First-principles data

According to EAM (force field), Cu5Al7 in Amm2 (remark: without LO-TO splitting) has a highest Γ-point phonon frequency of 309 cm⁻¹.